crystal  system  theory  remark  result
wurtzite GaN with Zn on 16.7% of the cation sites and Hf on 16.7% of the cation sites  (0001) film at +2% biaxial strain, one quasi-random Ga32Zn8Hf8N48 cell, lowest unconstrained path found for polarization reversal in 48 formula units  r²SCAN  not checked against measurements  transition-state energy for polarization switching, relative to the initial polar state 75.8 meV per formula unit
wurtzite-type GaN with calcium substituted on 16.7% and hafnium on 16.7% of the cation sites  (0001) film at -2% biaxial strain, one quasi-random Ga32Ca8Hf8N48 cell, lowest unconstrained path found for polarization reversal in 48 formula units  r²SCAN  not checked against measurements  transition-state energy for polarization switching, relative to the initial polar state 70.3 meV per formula unit
wurtzite GaN with Sr on 8.33% of the cation sites and Ge on 8.33% of the cation sites  stress-free, one quasi-random Ga40Sr4Ge4N48 cell, lowest unconstrained path found for polarization reversal in 48 formula units  DFT-LDA  not checked against measurements  transition-state energy for polarization switching, relative to the initial polar state 89.5 meV per formula unit
wurtzite-type ZnO with cadmium substituted on 8.33% of the cation sites  (0001) film at 0% biaxial strain, one quasi-random Zn44Cd4O48 cell, lowest unconstrained path found for polarization reversal in 48 formula units  DFT-LDA  not checked against measurements  transition-state energy for polarization switching, relative to the initial polar state 64.7 meV per formula unit
polar orthorhombic (Pca21) Hf0.5Zr0.5O2 with Be on 3.12% of the cation sites and compensating vacancies on 1.56% of the O sites  (111) film at -2% biaxial strain, one quasi-random Zr16Hf15BeO63 cell, uniform polarization reversal with the polar and spacer layers swapping roles  GGA-PBEsol  not checked against measurements  transition-state energy for polarization switching, relative to the initial polar state 37.0 meV per formula unit; total energy change on polarization reversal with the dopant configuration frozen 15.8 meV per formula unit; spontaneous polarisation along c, taken as half the switched charge 52.1 μC/cm²
polar orthorhombic (Pca21) ZrO2  (101) film at -3% biaxial strain, uniform polarization reversal through the tetragonal structure  HSE06 on r2SCAN+rVV10 geometries  not checked against measurements  transition-state energy for polarization switching, relative to the initial polar state 11.3 meV per formula unit
C-substituted o-ZrO2 (Pca2₁, polar) with C on 1.56% of anion sites and compensating vacancies on 1.56% of O sites  stress-free, Zr32CO62 cell, uniform polarization reversal with oxygen crossing the cation planes, through Pbcm  GGA-PBEsol  not checked against measurements  transition-state energy for polarization switching, relative to the initial polar state 157.7 meV per formula unit; total energy change on polarization reversal with the dopant configuration frozen 0.1 meV per formula unit; spontaneous polarisation along c, taken as half the switched charge 73.7 μC/cm²
O-deficient orthorhombic Pca2_1 ZrO2 with uncompensated vacancies on 1.56% of the O sites  (111) film at +2% biaxial strain, Zr32O63 cell, uniform polarization reversal through the tetragonal structure  r2SCAN+rVV10  not checked against measurements  transition-state energy for polarization switching, relative to the initial polar state 30.3 meV per formula unit; total energy change on polarization reversal with the dopant configuration frozen 2.2 meV per formula unit; spontaneous polarisation along c, taken as half the switched charge 48.6 μC/cm²; Ps along the film normal 27.7 μC/cm²
(Mg, Zr)-codoped wurtzite AlN (12.5% and 12.5% of cation sites, respectively) with alternating doped and undoped basal planes  stress-free, Al36Mg6Zr6N48 cell, lowest unconstrained path found for polarization reversal in 48 formula units  r2SCAN+rVV10  not checked against measurements  transition-state energy for polarization switching, relative to the initial polar state 76.0 meV per formula unit
polar o-Hf0.5Zr0.5O2 with 12.5% of the cations replaced by Ti  (001) film at -2% biaxial strain, one quasi-random Hf14Zr14Ti4O64 cell, uniform polarization reversal through the tetragonal structure  DFT-LDA  not checked against measurements  transition-state energy for polarization switching, relative to the initial polar state 66.5 meV per formula unit; total energy change on polarization reversal with the dopant configuration frozen 2.4 meV per formula unit; spontaneous polarisation along c, taken as half the switched charge 65.0 μC/cm²
wurtzite-type ZnO containing Si at 2.08% of cation sites and charge-balancing cation vacancies at 2.08% of cation sites  stress-free, one quasi-random Zn46SiO48 cell, lowest unconstrained path found for polarization reversal in 48 formula units  HSE06 on r2SCAN+rVV10 geometries  not checked against measurements  transition-state energy for polarization switching, relative to the initial polar state 48.1 meV per formula unit
wurtzite-type GaN with zinc substituted on 25% and molybdenum on 8.33% of the cation sites  stress-free, one quasi-random Ga32Zn12Mo4N48 cell, uniform polarization reversal through the layered hexagonal structure  r²SCAN  not checked against measurements; an electronic state is unsure; a structure has almost no gap, so the k-mesh may be too coarse; a structure wasn't relaxed in its final electronic state  transition-state energy for polarization switching, relative to the initial polar state 335.6 meV per formula unit; total energy change on polarization reversal with the dopant configuration frozen 16.0 meV per formula unit
Y/Ta co-substituted Pca2₁ Hf0.5Zr0.5O2 (Y on 6.25% of cation sites, Ta on 6.25% of cation sites)  (001) film at 0% biaxial strain, one quasi-random Hf14Zr14Y2Ta2O64 cell, uniform polarization reversal with the polar and spacer layers swapping roles  GGA-PBEsol  not checked against measurements  transition-state energy for polarization switching, relative to the initial polar state 51.1 meV per formula unit; total energy change on polarization reversal with the dopant configuration frozen -2.4 meV per formula unit; spontaneous polarisation along c, taken as half the switched charge 53.7 μC/cm²
polar orthorhombic (Pca21) Hf0.25Zr0.75O2 with Ga on 6.25% of the cation sites and compensating vacancies on 1.56% of the O sites  stress-free, one quasi-random Zr23Hf7Ga2O63 cell, uniform polarization reversal with oxygen crossing the cation planes, through Pbcm  DFT-LDA  not checked against measurements  transition-state energy for polarization switching, relative to the initial polar state 127.9 meV per formula unit; total energy change on polarization reversal with the dopant configuration frozen 7.8 meV per formula unit; spontaneous polarisation along c, taken as half the switched charge 71.2 μC/cm²
polar orthorhombic (Pca21) Hf0.5Zr0.5O2 with Ce on 12.5% of the cation sites  (111) film at 0% biaxial strain, one quasi-random Hf14Zr14Ce4O64 cell, uniform polarization reversal with oxygen crossing the cation planes, through Pbcm  GGA-PBEsol  not checked against measurements  transition-state energy for polarization switching, relative to the initial polar state 152.3 meV per formula unit; total energy change on polarization reversal with the dopant configuration frozen 0.1 meV per formula unit; spontaneous polarisation along c, taken as half the switched charge 71.1 μC/cm²
Sc/V co-substituted Pca2₁ HfO2 (Sc on 6.25% of cation sites, V on 6.25% of cation sites)  stress-free, one quasi-random Hf28Sc2V2O64 cell, uniform polarization reversal through the tetragonal structure  r2SCAN+rVV10  not checked against measurements; the tetragonal structure is distorted  transition-state energy for polarization switching, relative to the initial polar state 32.9 meV per formula unit; total energy change on polarization reversal with the dopant configuration frozen -1.0 meV per formula unit; spontaneous polarisation along c, taken as half the switched charge 44.9 μC/cm²